Simulation summary

crystal  space group  case  functional  remark  surface energy [J/m²]
Ni$_3$Sn (0001) surface  P6$_3$/mmc, #194  10.5 Å film  LDA  doubtful: it includes the strain energy of another functional's geometry  2.05
Ni$_2$GaAs (100) surface  Pmn2$_1$, #31  6.9 Å film  PBEsol  doubtful: it includes the strain energy of another functional's geometry  1.48